Calculated properties

According to r2SCAN+rVV10, monolayer CH stacked on monolayer MoS2 has an Eb of 15.6 meV/Å^2, a d_int of 2.76 Å and an interface dipole Δ of -0.0994 eV.
At the r2SCAN+rVV10 level, monolayer MoTe2 stacked on monolayer MoTeSe shows an Eb of 17.4 meV/Å^2, a d_int of 3.68 Å and an interface dipole Δ of -0.108 eV.